r²SCAN gives the (100) face of L21 Pd2ZrSn a surface energy σ of 1.60 J m-2. In the lab, AuSn2 (ε, Pbca) shows a formation enthalpy of -42.43 kJ/mol, or -0.1466 eV/atom (273 K). r²SCAN+rVV10 predicts that AuSn2 (P6_3mc) has a heat of formation of -0.04 eV/atom. r²SCAN+rVV10 predicts that the (101) face of tantalum dioxyfluoride (TaO2F) (P4/mmm) has a VBM depth below vacuum of 8.06 eV. r²SCAN predicts that Ca3Si4 (P-4m2) has a ρ of 2.50 g/cm3, a decomposition energy ΔEd (compound minus competing phases) of 44 meV atom⁻¹, an energy of cohesion of 4.05 eV/atom and a N(EF) of 0.42 per eV per atom. r²SCAN gives Eu2O2Te (I4/mmm) a heat of formation of -2.69 eV/atom. r²SCAN+rVV10 predicts that chalcopyrite CuBS2 has a heat of formation of -0.47 eV/atom. band alignment (HSE06, as a correction to r²SCAN+rVV10) gives the (110) face of PbCu2SiS4 (Pmn2_1) (against: CdTe) an E_CBM − E_CBM(CdTe) for the most stable facet in HSE06 of 1.36 eV, a HSE06 hole injection barrier from CdTe at the lowest-energy surface of -0.78 eV and a lowest carrier injection barrier from CdTe calculated with the HSE06 hybrid functional of -0.78 eV. r²SCAN gives PbHfO4 (Cmmm) a ρ of 9.36 g/cm3, a decomposition energy ΔEd (compound minus competing phases) of 30 meV atom⁻¹ and an energy of cohesion of 5.78 eV/atom.